Calculated properties

We ran r²SCAN on K2PdO2 in Immm and found that its ρ_calc is 4.48 g/cc, its formation energy with respect to competing phases is -75 meV/atom and its atomization energy per atom is 3.48 eV atom⁻¹. When it is measured, the density is 4.44 g/cm³ (X-ray density, X-ray diffraction).

We ran r²SCAN on CsPd4Sb12 in Im-3 and found that its ρ_calc is 7.55 g/cc, its formation energy with respect to competing phases is 19 meV/atom, its atomization energy per atom is 3.09 eV atom⁻¹ and its DOS at the Fermi level is 0.53 per eV per atom.

We ran r²SCAN on GaAl2N3 in Cmc21 and found that its ρ_calc is 4.28 g/cc, its formation energy with respect to competing phases is 2 meV/atom and its atomization energy per atom is 5.37 eV atom⁻¹.

When kawazulite (Bi2Te2Se) is calculated with r²SCAN+rVV10, the ρ_calc is 7.52 g/cc, the formation energy with respect to competing phases is -12 meV/atom and the atomization energy per atom is 2.88 eV atom⁻¹. Experiment gives it a density of 8.08 g/cm³ (kawazulite, calculated from X-ray cell).